CdTl4P4S (space group R3m), on the lattice of CdIn4P4S | PET-OMAD-S (machine-learned potential) (remark: without LO-TO splitting) | top optical phonon: 338 cm⁻¹
Co4ZrTaSi4 (space group Cmmm, No. 65), biaxially strained by +1.6% in the (001) plane | PET-MAD-S 1.6 (machine-learned potential) | energy relative to the unstrained cell: 8.453 meV/atom | mean in-plane stress, positive in tension: 6.392 GPa
In7AlP8 (space group R3m, No. 160) | hybrid DFT (HSE06) | theoretical smallest direct gap: 1.573 eV
Ba3GeSn2O9 (space group P-3m1, No. 164) | SCAN | theoretical smallest direct gap: 1.085 eV
KAgTiF6 (space group P312, No. 149) | DFT (PBEsol) (remark: without LO-TO splitting) | top optical phonon: 575 cm⁻¹
WHf3Se8 (space group P-6m2, No. 187) | DFT-LDA (remark: doubtful: it includes the strain energy of another functional's geometry) | energy of formation: -0.97 eV per atom
SrMgAu2Ga2 (space group P-3m1, No. 164) | hybrid DFT (HSE06) (remark: without LO-TO splitting) | top optical phonon: 226 cm⁻¹
SnB2O3H2 (space group P31m, No. 157) | SevenNet-l3i5 (machine-learned potential) (remark: doubtful: it includes the strain energy of another functional's geometry) | energy of formation: -1.40 eV per atom